First-principles data

At the DFT-r2SCAN level, InTeS (Cmcm, No. 63) shows a density of states within about 0.4 eV of the Fermi level of 0.174 states/eV per atom.
At the HSE06+D3 level, a nanosheet of Cu2ZrS3 (P21/m, No. 11) (1-layer-thick film) shows a theoretical band gap of 1.60 eV.
According to PET-OMAD-S (machine-learned potential), the (001) surface of Y5InTe4 (I4/m) (9.1 Å film) has a surface energy of 0.53 J/m2.
According to DFT-HSE06, the (11-20) face of TiMo2RuN4 (P-3m1, No. 164) (4.3-Å-thick slab) has a density of states within about 0.2 eV of the Fermi level of 0.393 states/eV per atom.
According to DFT-HSE06, the (0001) face of EuCd2Sb2 (P-3m1, No. 164) (22.3-Å-thick slab) (remark: doubtful) has an electron affinity of 3.67 eV.
According to DFT (LDA), ordered PbSe0.5Te0.5 (Pmmn, No. 59) has a theoretical gap between filled and empty levels of 0.058 eV.
According to DFT-HSE06, a N-on-C substitution in MgLa2MnC (P4/mmm, No. 123) (1 in every 6 substituted) has a density of states within about 0.4 eV of the Fermi level of 0.560 states/eV per atom, a spin polarisation near the Fermi level of 11.78 %, a net spin moment of the cell of 17.02 μB and a largest spin moment on one atom of 3.568 μB.
According to DFT-r2SCAN, a neutral Sc vacancy (11-fold site) in Sc5Sn2Sb (I4/mcm) (32-atom cell) has a mean outward shift of the defect site's first shell of neighbours of -0.040 Å and a largest shift of a host atom of 0.261 Å.
According to DFT-HSE06, a Ga-on-Hf substitution in HfV2MoO10 (Pmn21, No. 31) (1 in every 4 substituted) has a lattice constant a of 5.560 Å, a lattice constant b of 11.85 Å, a lattice constant c of 7.011 Å, a mean distance from the doped site to its 6 nearest neighbours of 1.962 Å and a change in volume per atom of -1.331 %.
At the PET-OMat-S+D3(BJ) (machine-learned potential) level, a neutral Ti-on-Pd antisite in TiPdPb (F-43m, No. 216) (pure-element reservoirs, 24-atom supercell) shows a defect formation energy of 2.91 eV.
According to DFT-r2SCAN, the (100) face of Ca2Ir2Ni (Immm, No. 71) (10.8-Å-thick slab) has a surface energy of 1.46 J/m2.
At the HISS level, the (110) face of Ru4RhAl5 (P4/m, No. 83) (9.4-Å-thick slab) (remark: doubtful: it includes the strain energy of another functional's geometry) shows a surface energy of 2.97 J/m2.